DFT results

diffusion of the pair of substitutional Al and a vacancy on Si sites along the (211) twin boundary in C11b WSi2; RPBE (remark: not checked against measurements); ΔE_seg (reference: same defect in bulk WSi2, negative = segregation favored) -0.86 eV